DFT results

## cubic AlRbF3 (space group Fm-3m, No. 225)
DFT (r2SCAN) results
volume per atom: 16 Å3/atom

## rhombohedral SnO (space group R3c, No. 161)
optB86b-vdW results
formation energy: -1.2 eV atom⁻¹
lab value: SnO (P4/nmm): formation enthalpy -1.48 eV/atom (single crystal, 298 K)